At the r²SCAN level, Sr₃Hf₂ZrO₉ (space group P4/mmm, #123) (+1.5% isotropic strain within the (001) plane) shows a strain normal to the (001) plane of -0.634 %. According to PET-MAD-S 1.6 (machine-learned potential), ordered Hf₀.₅Zr₀.₅N (space group P6̄m2, #187) has a volume of 11.8 Å³ per atom. According to revPBE, Mn3InC (space group Pm-3m) (on the lattice of Ti3InC) has a density of states within about 0.2 eV of the Fermi level of 0.613 states/eV per atom, a spin polarisation near the Fermi level of -48.46 % and a largest spin moment on one atom of 3.336 μB. According to PET-OMat-S (machine-learned potential), B2 HfCo has a shear modulus (Hill average) of 61.20 GPa, a Young's modulus (Hill average) of 160.7 GPa, an elastic constant C11 of 232.7 GPa, an elastic constant C12 of 98.16 GPa, an elastic constant C44 of 57.47 GPa and a Poisson's ratio (Hill average) of 0.313.